DFT results

[r2SCAN+rVV10] Li4Hf3S8 in R-3m: formation energy = -1.68 eV/atom
[r2SCAN] DyAg₅Al₇ in Imm2: density = 6.53 g/cm³, energy above competing phases = 7 meV/atom, states at Fermi level = 0.24 per eV per atom
[r2SCAN] CeCuAsH in P4/nmm, (103) surface: surface energy = 1.10 J/m2
[PBEsol] CaPt₂Zn₄ in P4₂/mnm: net magnetic moment = 0.00 μB/atom
[r2SCAN] Ni₂Ga in P6₃/mmc, (112̄1) face, no spin: surface energy = 2.03 J/m2
[r2SCAN] A15 Zr₃Au, (211) face: surface energy = 1.83 J/m2
[r2SCAN] CrFe₄ in Fmmm, (015) face: surface energy = 2.32 J/m2
[r2SCAN] CaHf(BO₃)₂ in R3̄, neutral vacant O site (Va(O)), O-rich: formation energy = 6.75 eV